First-principles data

Within r2SCAN meta-GGA, HfVB<sub>3</sub> (hafnium vanadium boride) [#63] is found to have an interband ε2 (3 eV) of 16 and an interband ε2 (5 eV) of 10.

K6SrCl8 [Fm-3m] was studied in r2SCAN + spin-orbit coupling, where its valence spin splitting equals 0.00 meV, its valence spin splitting coefficient α equals 0.00 eV Å, its conduction spin splitting equals 0.00 meV and its conduction spin splitting coefficient α equals 0.00 eV Å.

TaVTe<sub>3</sub> (tantalum vanadium telluride) [#12] was studied in r2SCAN+rVV10, where its quadrupole coupling size (V) equals 4.11 MHz and its highest NQR line (V) equals 0.859 MHz.

Within r2SCAN meta-GGA, intermetallic ErCr<sub>4</sub>Al<sub>8</sub> [#139] is found to have a field gradient Vzz (Cr) of -3.25 ×10²¹ V/m², a field gradient's asymmetry (Cr) of 0.17, a quadrupole coupling size (Cr) of 11.8 MHz and a highest NQR line (Cr) of 5.92 MHz.

NaSnMoF<sub>6</sub> (sodium tin molybdenum fluoride) [#163] was studied in r2SCAN+U, where its volume equals 15.5 Å³/atom.

intermetallic Ba<sub>8</sub>IrAu<sub>2</sub> [#12] was studied in r2SCAN meta-GGA, where its mean Bader basin volume (Ba) equals 50.6 Å³, its mean Bader basin volume (Ir) equals 47.7 Å³ and its mean Bader basin volume (Au) equals 49.1 Å³.

Within r2SCAN meta-GGA, Ag<sub>6</sub>SbF<sub>12</sub> [#148] is found to have a formation energy of -1.60 eV/atom.

Within r2SCAN meta-GGA, MnRuAs (manganese ruthenium arsenide) [#189] is found to have a plasma frequency of 2.89 eV, a rms Fermi velocity of 4.93 ×10⁵ m/s, a resistivity times mean free path of 29.7 ×10⁻¹⁶ Ω m², a lowest plasma frequency of 2.10 eV, a highest plasma frequency of 4.04 eV and a resistivity times mean free path along best axis of 15.1 ×10⁻¹⁶ Ω m².

Within r2SCAN meta-GGA, intermetallic HfRh<sub>2</sub>Al<sub>5</sub> [#139] is found to have a unscreened plasma energy of free electrons of 3.68 eV, a least unscreened plasma energy over polarisations of 2.72 eV, a lowest plasmon of 17.92 eV, a sunlight absorbed by an opaque piece of 46 %, a daylight through a 10 nm film of 22 % and a width of hyperbolic range of 0.00 eV.

Within r2SCAN meta-GGA, MgZn [Pmma] is found to have a states at the Fermi level per eV per atom of its element (Zn 3d) of 0.004.

Within r2SCAN+U, TlCuAsO4 [C2/c] is found to have a volume of 16.1 Å³/atom.

Within r2SCAN meta-GGA, intermetallic MgAu<sub>3</sub>In<sub>5</sub> [#15] is found to have a states at the Fermi level per eV per atom of its element (Au 5d) of 0.062, a states at the Fermi level per eV per atom of its element (In 5s) of 0.076 and a states at the Fermi level per eV per atom of its element (In 5p) of 0.38.

Within r2SCAN meta-GGA, intermetallic Ag<sub>4</sub>Al<sub>5</sub> [#12] is found to have a mean Bader basin volume (Ag) of 20.3 Å³ and a mean Bader basin volume (Al) of 13.4 Å³.

Ba2Cu2VF12 [P-1] was studied in HSE06 hybrid DFT, where its theoretical band gap equals 3.24 eV.

Li<sub>8</sub>NbO<sub>6</sub> (lithium niobium oxide) [#2] was studied in r2SCAN meta-GGA, where its electron density of states mass equals 14 m_e, its effective density of conduction states at 300 K equals 1.2e+21 per cm³, its distance to the next conduction band of its spin equals 0.13 eV, its hole mass equals 6.6 m_e, its hole density of states mass equals 6.5 m_e and its effective density of valence states at 300 K equals 4.2e+20 per cm³.

Within r2SCAN meta-GGA, NiPdTe (nickel palladium telluride) [#62] is found to have a states at the Fermi level of 0.48 per eV per atom.

Within r2SCAN+rVV10, Cs3HSe [Pmmn] is found to have an electron density of states mass of 1.5 m_e, an effective density of conduction states at 300 K of 4.6e+19 per cm³, a distance to the next conduction band of 0.42 eV, a hole mass of 5.0 m_e, a hole density of states mass of 8.2 m_e and an effective density of valence states at 300 K of 5.9e+20 per cm³.

Within r2SCAN meta-GGA, Ti3PdC [Cmcm] is found to have a mean Bader basin volume (Ti) of 10.8 Å³, a mean Bader basin volume (Pd) of 24.8 Å³ and a mean Bader basin volume (C) of 13.5 Å³.

Within r2SCAN meta-GGA, Ag2PdCl4 [Cmce] (remark: elastically unstable) is found to have an elastic constant (C11) of 47.9 GPa, an elastic constant (C12) of 28.5 GPa, an elastic constant (C13) of 29.3 GPa, an elastic constant (C22) of 33.0 GPa, an elastic constant (C23) of 29.2 GPa and an elastic constant (C33) of 33.2 GPa.

Ba<sub>3</sub>SrIr<sub>2</sub>O<sub>9</sub> (barium strontium iridium oxide) [#164] was studied in r2SCAN meta-GGA, where its resistivity times mean free path along worst axis equals 246 ×10⁻¹⁶ Ω m² and its spin polarisation of current equals -100 %.

Within r2SCAN shifted to the HSE06 gap, Mg2CoN2 [C2/m] is found to have a refractive index at long wavelengths of 2.69, an electronic permittivity of 7.23, a refractive index at 589 nm of 3.13, a birefringence at long wavelengths of 0.399, a birefringence at 589 nm of 0.535 and an onset of direct absorption at 1 per μm of 2.37 eV.

BaAc2NpN5 [Immm] was studied in r2SCAN meta-GGA, where its volume equals 18.5 Å³/atom.

Within r2SCAN meta-GGA, VNi<sub>12</sub>Ge<sub>3</sub> (vanadium nickel germanide) [#123] is found to have an elastic constant (C11) of 325 GPa, an elastic constant (C12) of 166 GPa, an elastic constant (C13) of 171 GPa, an elastic constant (C33) of 314 GPa, an elastic constant (C44) of 123 GPa and an elastic constant (C66) of 127 GPa.

CaWO<sub>4</sub> (calcium tungsten oxide) [#36] was studied in r2SCAN meta-GGA, where its electron density of states mass equals 3.1 m_e, its effective density of conduction states at 300 K equals 1.4e+20 per cm³, its distance to the next conduction band equals 0.00 eV, its hole mass equals 3.4 m_e, its hole density of states mass equals 9.7 m_e and its effective density of valence states at 300 K equals 7.5e+20 per cm³.

Within r2SCAN meta-GGA, La5Zn4Sn [P4/mmm] (remark: metallic, and in good metals electrons carry most of the heat) is found to have a bulk over shear modulus of 2.01, a longitudinal sound speed of 3.56 km/s, a transverse sound speed of 1.95 km/s, a mean sound speed of 2.17 km/s, a Debye temperature of 215 K and a minimum lattice thermal conductivity of 0.46 W/(m K).

intermetallic ScPt<sub>2</sub> [#141] was studied in r2SCAN meta-GGA, where its bulk modulus equals 188 GPa.

Within r2SCAN meta-GGA, CaYO(BO3) [Pnma] is found to have an elastic constant (C44) of 37.6 GPa, an elastic constant (C55) of 86.4 GPa and an elastic constant (C66) of 35.5 GPa.

Within r2SCAN meta-GGA, Zr<sub>2</sub>SeS<sub>2</sub> [#15] is found to have a resistivity times mean free path along worst axis of 29.3 ×10⁻¹⁶ Ω m².

Within r2SCAN meta-GGA, Fe3NiB2 [Fmm2] is found to have a magnetic moment of 1.23 μB/atom.

ScAgSn [F-43m] was studied in r2SCAN meta-GGA, where its states at the Fermi level equals 0.12 per eV per atom.

Ge<sub>2</sub>ON<sub>2</sub> [#9] was studied in r2SCAN meta-GGA, where its bulk modulus equals 107 GPa.

Within r2SCAN+rVV10, Sr<sub>2</sub>MgP<sub>2</sub> (strontium magnesium phosphide) [#72] is found to have a gap slope with pressure of -40.0 meV/GPa, a theoretical gap slope with log volume of 2.00 eV, a theoretical least direct gap slope with log volume of 2.00 eV and a hydrostatic bulk modulus of 50.1 GPa.